* Cu2MnGaSe4 in I-4, #82: r2SCAN F_vib including zero-point energy at 50 K 27 meV per atom, F_vib including zero-point energy at 100 K 22 meV per atom, F_vib including zero-point energy at 200 K 1 meV per atom, F_vib including zero-point energy at 298 K -32 meV per atom, F_vib including zero-point energy at 600 K -177 meV per atom, F_vib including zero-point energy at 1000 K -428 meV per atom
* PtTe2 in P-3m1: r2SCAN electrical resistivity along the a axis at room temperature 34 μΩ·cm, resistivity parallel to c at room temperature 33 μΩ·cm
* MgMn5Se6 in C2/m, #12, calculated at 300 K: r2SCAN cubic force at classical thermal amplitudes (% of harmonic) 24, four-phonon percentage of the total scattering rate of heat-carrying phonons 18
* LiCuO in I4/mmm, holes: HSE06 with spin–orbit coupling thermopower S with 1e+18 carriers/cm³ at 900 K 734 uV/K, thermopower S with 1e+19 carriers/cm³ at 900 K 536 uV/K, thermopower S with 1e+20 carriers/cm³ at 900 K 340 uV/K, thermopower S with 1e+21 carriers/cm³ at 900 K 157 uV/K
* Ca6N2Se3 in R-3c, at 600 K: r2SCAN lattice thermal conductivity κ_L 1.5 W/(m·K), isotopically pure lattice thermal conductivity 1.5 W/(m·K), lattice thermal conductivity at a grain size of 100 nm 1.3 W/(m·K), phonon thermal diffusivity D_ph 0.79 mm²/s, C_V per unit volume 1.85 MJ/(m³ K), C_v-weighted anharmonic phonon linewidth as % of frequency 6.3
* ScGa(BO3)2 in R-3: r2SCAN (remark: without LO-TO splitting) highest Γ-point phonon frequency 1240 cm-1
* MgVO3 in Cmcm, #63, calculated at 300 K: r2SCAN+U heat-carrier mean free path (median) 66 nm, median heat-carrier speed 4.1 km/s, τ_median of heat-conducting phonons 14 ps
* Y2Cu2O2TeSe in P4mm, #99, CB electrons: HSE06 with spin–orbit coupling thermopower S with 1e+18 carriers/cm³ at room temperature -354 uV/K, thermopower S with 1e+19 carriers/cm³ at room temperature -170 uV/K, thermopower S with 1e+20 carriers/cm³ at room temperature -53 uV/K, thermopower S with 1e+21 carriers/cm³ at room temperature -56 uV/K
* K4HgSb2 in R-3m, #166: r2SCAN+rVV10 specific heat at constant volume at 298 K 0.286 J g⁻¹ K⁻¹
* MgP2 in Pna21, at 300 K: r2SCAN upper cut-off frequency enclosing 50% of the integrated spectral thermal conductivity κ(ω) 56 cm-1, upper cut-off frequency enclosing 90% of the integrated spectral thermal conductivity κ(ω) 120 cm-1
* strontium lutetium oxide (SrLu2O4) in Cmcm, #63: r2SCAN static relative permittivity 17.5
* NiAs-type IrSn: r2SCAN axial strain ε_a (%) at a volume strain of 1% 0.39, % change in c per 1% change in cell volume 0.21
* cubic germanium monotelluride in Fm-3m, #225: r2SCAN with spin–orbit coupling (remark: The undoped crystal's own electrons and holes change the coefficient by 10 μV/K or more up to 10¹⁸ per cm³ at 300 K, up to 10¹⁹ at 600 K and up to 10²⁰ at 900 K, and the second set's often at heavier doping and lower temperature too. Those values hang on the gap, and on giving electrons and holes the same relaxation time. r2SCAN can close a real gap. HSE06 gives these bands a gap of 0.29 eV) intrinsic σ/τ at room temperature 2.0 ×10¹⁸ per Ω m s, intrinsic σ/τ at 600 K 8.7 ×10¹⁸ per Ω m s, intrinsic σ/τ at 900 K 24 ×10¹⁸ per Ω m s
* Cu2MoO5 in C2/m, #12: HSE06 electronic dielectric constant 4.05, index of refraction (n) 2.01, linear birefringence 0.168, normal-incidence reflectivity from ε_∞ 0.113, electronic dipole polarizability 12.8 Å³ per formula unit
* ordered Ba0.8Sr0.2Te in R-3m, #166: r2SCAN+rVV10 (remark: without LO-TO splitting) highest Γ-point phonon frequency 147 cm-1
* AgCuPtF6 in P4_2nm, #102: r2SCAN (remark: has imaginary modes) minimum phonon frequency (negative if imaginary) -13 cm-1, maximum phonon frequency 522 cm-1
* HgSnS in P3m1, #156: r2SCAN with spin–orbit coupling (remark: The undoped crystal's own electrons and holes change the coefficient by 10 μV/K or more up to 10¹⁹ per cm³ at 600 K and up to 10¹⁹ at 900 K, and the second set's often at heavier doping and lower temperature too. Those values, of which some even have their sign reversed, hang on the gap, and on giving electrons and holes the same relaxation time. r2SCAN usually makes a gap too narrow. HSE06 gives these bands a gap of 0.62 eV) a-axis electrical conductivity per relaxation time σ/τ of the undoped material at room temperature 0.00081 ×10¹⁸ per Ω m s, a-axis electrical conductivity per relaxation time σ/τ of the undoped material at 600 K 0.14 ×10¹⁸ per Ω m s, a-axis electrical conductivity per relaxation time σ/τ of the undoped material at 900 K 0.96 ×10¹⁸ per Ω m s, ratio of c-axis electrical conductivity to relaxation time at room temperature without doping 0.0022 ×10¹⁸ per Ω m s, ratio of c-axis electrical conductivity to relaxation time at 600 K without doping 0.34 ×10¹⁸ per Ω m s, ratio of c-axis electrical conductivity to relaxation time at 900 K without doping 2.3 ×10¹⁸ per Ω m s
* BaSn(BO3)2 in R-3: r2SCAN (remark: without LO-TO splitting) highest Γ-point phonon frequency 1240 cm-1
* BaLaCuTe2Se in Cmcm, #63: r2SCAN+rVV10 and r2SCAN strongest IR peak position 123 cm-1, integrated molar absorption coefficient of the strongest IR band 327 km/mol, total infrared absorption intensity 1059 km/mol, highest longitudinal-optic (LO) polar mode frequency 205 cm-1
* FeN2 in Pnnm: r2SCAN (remark: without LO-TO splitting) highest Γ-point phonon frequency 1046 cm-1
* Sn(PO4)F in Pnma, holes: r2SCAN with spin–orbit coupling thermopower S with 1e+18 carriers/cm³ at 600 K 798 uV/K, thermopower S with 1e+19 carriers/cm³ at 600 K 600 uV/K, thermopower S with 1e+20 carriers/cm³ at 600 K 401 uV/K, thermopower S with 1e+21 carriers/cm³ at 600 K 199 uV/K
* BaLaCrO4 in I4mm, #107, calculated at 300 K: r2SCAN+U a-axis lattice thermal conductivity 4.4 W/(m·K), lattice thermal conductivity κ_l in the b direction 4.4 W/(m·K), LTC along the c-axis 3.3 W/(m·K)
* LiGaMo2O8 in P-1, #2, CB electrons: HSE06 with spin–orbit coupling (remark: The electrons are so heavy that they may hop rather than move in bands, which the calculation assumes) thermopower S with 1e+18 carriers/cm³ at 900 K -802 uV/K, thermopower S with 1e+19 carriers/cm³ at 900 K -604 uV/K, thermopower S with 1e+20 carriers/cm³ at 900 K -405 uV/K, thermopower S with 1e+21 carriers/cm³ at 900 K -203 uV/K
* actinium(III) oxide (Ac2O3) in P-3m1, #164, calculated at 300 K: r2SCAN frequency below which phonons contribute 50% of κ_L in 100 nm grains 70 cm-1, frequency below which phonons contribute 90% of κ_L in 100 nm grains 297 cm-1